DFT results

* Mo(110)-(2×1) with 0.5 ML of O in threefold hollow sites, C atom (in C8H10O2Ru; bonded to O and Ru) of reacted tricarbonyl(2,3-dimethylbutadiene)ruthenium (split into C8H10O2Ru (on Mo and O) and CO (on Mo)), adsorbed at a surface density of 0.89 × 10¹⁴ per cm²: r²SCAN ΔSCF on r²SCAN+rVV10 geometries (remark: its lab check passed, but had no case like this; other products may be lower) C 1s binding energy (referenced to the Fermi level, calibrated to one measured line) 286.46 eV
* α-cristobalite SiO2(101) slab with single (Q3) silanols at a coverage of 4.9 nm⁻², C atom (bonded to H, 2 C and Sc; C-C 1.42 to 1.43 Å, C-Sc 2.43 Å) of intact adsorbed ScCp3, adsorbed at a surface density of 0.61 × 10¹⁴ per cm²: PBEsol ΔSCF on r²SCAN+rVV10 geometries (remark: its lab check passed, but had no case like this; partly dissociated, with a bond stretched by over 18%) C 1s binding energy (referenced to the vacuum level of the adsorbate-free surface, calibrated to one measured line) 288.56 eV
* clean Ru(0001), C atom (in C8H8O2Ru; bonded to H, 2 C and Ru; one of 4 alike) of reacted tricarbonyl(1,3-cyclohexadiene)ruthenium (split into C8H8O2Ru (on Ru) and CO (on Ru)), adsorbed at a surface density of 0.99 × 10¹⁴ per cm²: r²SCAN ΔSCF on r²SCAN+rVV10 geometries (remark: its lab check passed, but had no case like this; other products may be lower; a charge-transfer final state, so the main line may lie higher) C 1s binding energy (referenced to the Fermi level, calibrated to one measured line) 283.98 eV
* Cl/Si(100)-(2×1) (1 ML, one Cl per dimer atom), C atom (bonded to 3 H and C) of intact adsorbed BuNH2, adsorbed at a surface density of 0.85 × 10¹⁴ per cm²: r²SCAN ΔSCF on r²SCAN+rVV10 geometries C 1s binding energy (referenced to the vacuum level of the adsorbate-free surface, calibrated to one measured line) 290.44 eV
* clean monoclinic HfO2(-111) surface, C atom (bonded to H and 2 C; one of 3 alike) of intact adsorbed pyridine, adsorbed at a surface density of 0.76 × 10¹⁴ per cm²: PBEsol ΔSCF on r²SCAN+rVV10 geometries (remark: its lab check passed, but had no case like this) C 1s binding energy (referenced to the vacuum level of the adsorbate-free surface, calibrated to one measured line) 290.93 eV
* gaseous 1,3-diisopropyltriazene (Htriaz), C atom (bonded to H, N and 2 C; C-N 1.47 Å, C-C 1.52 Å), molecule in isolation: HSE06 ΔSCF on r²SCAN+rVV10 geometries EB(C 1s) (E_vac = 0, calibrated to one experimental line) 291.02 eV, C 1s binding energy shift relative to C bonded to 4 H in gas-phase CH4 0.18 eV
* am-Al2O3 with a surface F concentration of 7.2 at./nm², C atom (bonded to 3 H and C; one of 4 alike) of intact adsorbed SiH3(NiPr2), adsorbed at a surface density of 0.90 × 10¹⁴ per cm²: PBEsol ΔSCF on r²SCAN+rVV10 geometries (remark: its lab check passed, but had no case like this; one small patch, and a learned potential made the glass; the surface is metastable, as it has a lower form; a bond of the surface opens) C 1s binding energy (referenced to the vacuum level of the adsorbate-free surface, calibrated to one measured line) 291.14 eV
* gaseous tris(trimethylsilyl)antimony (Sb(SiMe3)3), C atom (bonded to 3 H and Si; one of 9 alike), molecule in isolation: PBEsol ΔSCF on r²SCAN+rVV10 geometries (remark: its lab check passed, but lacked some of these elements) EB(C 1s) (E_vac = 0, calibrated to one experimental line) 289.59 eV, C 1s binding energy shift relative to C bonded to 4 H in gas-phase CH4 -1.25 eV